DFT results

[RPBE] SrAuAs (P63/mmc, #194) (remark: without LO-TO splitting): top zone-centre optical mode = 142 1/cm
[GGA-PBEsol] wurtzite aluminum phosphide (remark: without LO-TO splitting): top zone-centre optical mode = 433 1/cm
[MACE-MPA-0 (machine-learned potential)] CdO, sheet (remark: without LO-TO splitting): top zone-centre optical mode = 343 1/cm
[PET-OMat-S (machine-learned potential)] HfCoSi4 (Amm2, #38) (remark: without LO-TO splitting): top zone-centre optical mode = 412 1/cm
[MACE-MPA-0 (machine-learned potential)] YAl3O6 (R3) (remark: without LO-TO splitting): top zone-centre optical mode = 735 1/cm
[rev-vdW-DF2] CaSnO2 (P4mm, #99) (remark: without LO-TO splitting): top zone-centre optical mode = 457 1/cm
[GGA-PBE] anti-Ruddlesden-Popper Ca4Sb2O (I4/mmm, #139) (remark: without LO-TO splitting): top zone-centre optical mode = 324 1/cm
[GGA-PBEsol] ordered Si0.25Ge0.75C (P-43m, #215), uniaxial strain ε = -1% along [001] (remark: without LO-TO splitting): top zone-centre optical mode = 783 1/cm